| Crystal | Space group | Theory | DMC cohesive energy density [eV/Å³] |
|---|---|---|---|
| B46C13 | P1 | derived from r2SCAN and from diffusion Monte Carlo on cohesion (with LDA's fixed nodes) | 0.911 |
| LiBe2BO4 | Pmn21 | derived from r2SCAN and from diffusion Monte Carlo on cohesion (with LDA's fixed nodes) | 0.862 |
| B4C | Cm | derived from r2SCAN and from diffusion Monte Carlo on cohesion (with LDA's fixed nodes) | 0.899 |